First-principles data

Compound	Symmetry	Theory	Direct absorption edge (α = 10 μm⁻¹) [eV]	Direct absorption coefficient at 589 nm [per μm]	Photovoltaic efficiency limit of a 0.5 μm film from direct optical transitions [%]
Ra2CaSeO6	Fm-3m	r²SCAN shifted to the HSE06 gap	5.08	0.00	0.0